orthorhombic Ag1 As1 Se1 (space group Pnma, No. 62), (011) surface
functional: r2SCAN+rVV10
workfunction: 5.30 eV